DFT results

one Cl atom on free-standing graphene with a divacancy whose 4 rim atoms are replaced by N and O in turn (where the atom lands) was studied in r2SCAN+rVV10, where its harmonic wavenumber ν̃ of the highest-frequency guest mode (rigid membrane) equals 238 cm⁻¹, its harmonic frequency of the adsorbate's 2nd highest mode (frozen substrate) equals 137 cm⁻¹ and its 3rd highest guest harmonic frequency in the rigid-membrane approximation equals 133 cm⁻¹.
Within r2SCAN+rVV10, a free-standing 1H-MoS₂ monolayer with one top-face S monovacancy and a single Br atom on the sheet (final site for approach from above) is found to have a harmonic wavenumber ν̃ of the highest-frequency guest mode (rigid membrane) of 167 cm⁻¹, a harmonic frequency of the adsorbate's 2nd highest mode (frozen substrate) of 162 cm⁻¹ and a 3rd highest guest harmonic frequency in the rigid-membrane approximation of 121 cm⁻¹.